Computed values

formula  space group  functional  result
Cs<sub>3</sub>Cd<sub>2</sub>Br<sub>2</sub>Cl<sub>5</sub>  I4/mmm  r2SCAN+rVV10  Cs 5p orbital occupancy per atom 6.0; cesium 5p band centre (filled states only, valence band top at zero) -6.05 eV; Cd 4d orbital occupancy per atom 10; cadmium 4d band centre (filled states only, valence band top at zero) -6.74 eV; Br 4p orbital occupancy per atom 5.7; bromine 4p band centre (filled states only, valence band top at zero) -0.58 eV
Na<sub>5</sub>Np<sub>3</sub>O<sub>12</sub>  P-62m  r2SCAN+U  Np 6d orbital occupancy per atom 1.7; occupied Np 6d band center relative to the Fermi level -4.20 eV; Np 5f orbital occupancy per atom 3.6; occupied Np 5f band center relative to the Fermi level -2.41 eV; O 2p orbital occupancy per atom 4.6; occupied O 2p band center relative to the Fermi level -3.04 eV
Pd8P  I4/mmm  r2SCAN  Pd 4d orbital occupancy per atom 9.3; occupied Pd 4d band center relative to the Fermi level -2.66 eV; P 3p orbital occupancy per atom 3.3; occupied P 3p band center relative to the Fermi level -5.00 eV
InGa<sub>2</sub>Bi<sub>2</sub>  P4/mbm  r2SCAN+rVV10  Bi 6s orbital occupancy per atom 1.7; occupied Bi 6s band center relative to the Fermi level -10.62 eV; Bi 6p orbital occupancy per atom 2.9; occupied Bi 6p band center relative to the Fermi level -2.98 eV
C<sub>8</sub>H<sub>20</sub>Ga<sub>2</sub>O<sub>2</sub>  P-1  r2SCAN+rVV10  Ga 4s orbital occupancy per atom 0.8; gallium 4s band centre (filled states only, valence band top at zero) -5.14 eV; Ga 4p orbital occupancy per atom 1.2; gallium 4p band centre (filled states only, valence band top at zero) -3.18 eV; H 1s orbital occupancy per atom 0.8; hydrogen 1s band centre (filled states only, valence band top at zero) -5.41 eV
C7H6N6O6  P-1  r2SCAN+rVV10  N 2p orbital occupancy per atom 2.9; nitrogen 2p band centre (filled states only, valence band top at zero) -5.96 eV
LaAu<sub>5</sub>In  I-4m2  r2SCAN  La 5d orbital occupancy per atom 2.2; occupied La 5d band center relative to the Fermi level -3.06 eV; La 4f orbital occupancy per atom 0.2; occupied La 4f band center relative to the Fermi level -2.59 eV; Au 5d orbital occupancy per atom 9.7; occupied Au 5d band center relative to the Fermi level -4.67 eV
K<sub>6</sub>MgTe<sub>4</sub>  P6<sub>3</sub>mc  r2SCAN+rVV10  K 3p orbital occupancy per atom 6.0; potassium 3p band centre (filled states only, valence band top at zero) -13.68 eV; Te 5s orbital occupancy per atom 1.8; tellurium 5s band centre (filled states only, valence band top at zero) -9.26 eV; Te 5p orbital occupancy per atom 5.4; tellurium 5p band centre (filled states only, valence band top at zero) -0.76 eV
Sr<sub>2</sub>Rh<sub>12</sub>P<sub>7</sub>  P-3  r2SCAN  Rh 4d orbital occupancy per atom 8.2; occupied Rh 4d band center relative to the Fermi level -3.17 eV; P 3p orbital occupancy per atom 3.5; occupied P 3p band center relative to the Fermi level -5.37 eV
Pr<sub>2</sub>Br<sub>5</sub>  P2<sub>1</sub>/m  r2SCAN+rVV10  Pr 5d orbital occupancy per atom 1.9; Br 4p orbital occupancy per atom 5.3; bromine 4p band centre (filled states only, valence band top at zero) -4.33 eV
SrCa<sub>3</sub>Ag  P2<sub>1</sub>/m  r2SCAN  Ag 4d orbital occupancy per atom 9.9; occupied Ag 4d band center relative to the Fermi level -5.17 eV
YbIr3B2  P6/mmm  r2SCAN  Yb 5d orbital occupancy per atom 1.9; occupied Yb 5d band center relative to the Fermi level -4.03 eV; Yb 4f orbital occupancy per atom 13.6; occupied Yb 4f band center relative to the Fermi level -0.56 eV; Ir 5d orbital occupancy per atom 7.8; occupied Ir 5d band center relative to the Fermi level -3.92 eV